{"formula": "Ge2O3", "case": "S incorporated on the O sublattice in a sheet, 1/18 substitution", "xc": "HSE", "remark": "doubtful: it includes the strain energy of another functional's geometry", "substitution energy [eV]": 2.98}
{"formula": "PdAuBi4", "sg": "P21/c", "case": "(010) surface, 10.2 Å film", "xc": "HSE", "calculated band gap [eV]": 0.00}
{"formula": "Ba3Pt3Ga", "sg": "P-1", "case": "Sr incorporated on the Ba sublattice (next to 2 Ga and 6 Pt), 1/12 substitution", "xc": "PET-MAD-S 1.6 (machine-learned potential)", "substitution energy [eV]": 0.01}
{"formula": "YNi2In", "sg": "P63/mmc", "xc": "MACE-MPA-0 (machine-learned potential)", "lowest optical phonon at the zone centre (negative if imaginary) [cm⁻¹]": 68.09}